Computed values

ScIn2GaO6 (space group R3), (10-10) plane strained biaxially by +3%, remaining dimensions unchanged / GGA-PBEsol / mean in-plane stress, positive in tension: 10.14 GPa
Ge3Si3N8 (space group R3), -3.6% biaxial strain in the (0001) plane / GGA-PBEsol / mean in-plane stress, positive in tension: -19.45 GPa
AgInCuSn (space group Pm), -2.4% isotropic strain within the (001) plane / GGA-PBEsol (remark: doubtful) / mean in-plane stress, positive in tension: -1.867 GPa
β-tridymite silicon(IV) oxide, -2% isotropic strain within the (11-20) plane / GGA-PBE / mean in-plane stress, positive in tension: -4.321 GPa
ordered In0.4Ga0.4Al0.2Sb (space group Imm2), -3% isotropic strain within the (001) plane / GGA-PBE / mean in-plane stress, positive in tension: -2.227 GPa
ordered Hf0.5Ti0.5O2 (space group Pmn21), -2.4% isotropic strain within the (010) plane / GGA-PBEsol / mean in-plane stress, positive in tension: -3.595 GPa
GeFe2O4 (space group Fd-3m), +0.75% isotropic strain within the (111) plane / GGA-PBEsol (remark: doubtful) / mean in-plane stress, positive in tension: 1.532 GPa
Mn3CuZn4 (space group Im-3m), -2% biaxial strain in the (111) plane / GGA-PBE (remark: doubtful) / mean in-plane stress, positive in tension: -5.739 GPa